Calculated properties

| formula | space group | system | method | mean density of states in a window of roughly ±0.4 eV centred on EF [states/eV per atom] |
|---|---|---|---|---|
| Nb3S4 | P6_3/m | Ir incorporated on the Nb sublattice (Ir_Nb), 1 in 12 | HSE06 | 0.265 |